Calculated properties

Be$_{2}$Na$_{4}$K$_{2}$O$_{5}$ in P4$_{2}$/mnm, (110) surface plane / r2SCAN / surface formation energy 0.7 J/m²
GaCo$_{2}$Fe$_{8}$ in C2/m, (601) surface plane / r2SCAN / surface formation energy 2.4 J/m²
CdBa$_{2}$As$_{2}$ in Cmc2$_{1}$, (010) surface plane / r2SCAN+rVV10 / surface formation energy 0.8 J/m²
Lu$_{6}$Ge$_{4}$O$_{17}$ in P2/c / HSE06 / computed band gap 5.4 eV
Cu3VO6 in Cmc21 / r2SCAN+U / largest local moment 0.70 Bohr magnetons / magnetisation μ$_{0M}$ 0.00 T / ferromagnetic stabilization energy relative to the lowest competing magnetic order -1 meV per magnetic atom
SrV3O8 in C2/m / a test of r2SCAN+U's magnetic order (no splitting calculated) (remark: not an altermagnet) / mean AM spin splitting at the HSE06 level 0.000 eV
ScTl$_{2}$NaF$_{6}$ in Fm$\bar{3}$m, (210) surface plane / r2SCAN / surface formation energy 0.4 J/m²
Ca2Rh5B4 in Fmmm, (011) surface / r2SCAN / surface formation energy 1.9 J/m²
AlPSe$_{2}$S$_{2}$ in P222 / r2SCAN / E$_{f}$ -0.6 eV per atom
AlSiCN in Pca2$_{1}$ / r2SCAN / bulk modulus K 218 GPa
cubic SnSrO$_{3}$, (110) surface plane / r2SCAN / surface formation energy 1.4 J/m²
Pt$_{2}$CuCa$_{7}$O$_{12}$ in C2 / r2SCAN+rVV10 / shear modulus 58 GPa / modulus of elasticity in tension 151 GPa
LiMnO$_{4}$·3H$_{2}$O in P6$_{3}$mc / r2SCAN / computed band gap 2.4 eV
Co$_{3}$NiAgO$_{8}$ in R$\bar{3}$m / r2SCAN (remark: the magnetic order is undecided) / largest local moment 0.49 Bohr magnetons / magnetisation μ$_{0M}$ 0.16 T / ferromagnetic stabilization energy relative to the lowest competing magnetic order 1 meV per magnetic atom
Co2TaGa in Fm-3m, j: 1.1, double counting: fixed, bands: r2scan, kelvin: 600 / r2SCAN+DMFT at 600 K with J = 1.1 eV and a fixed double counting, paramagnetic / paramagnetic DMFT band gap 0.0 eV / largest long-time local moment (z component, paramagnetic DMFT) 0.52 Bohr magnetons / max. local √⟨m_z²⟩ (DMFT) 1.47 Bohr magnetons
Sc$_{2}$OTe$_{2}$ in C2/m / r2SCAN / shear modulus 27 GPa / modulus of elasticity in tension 68 GPa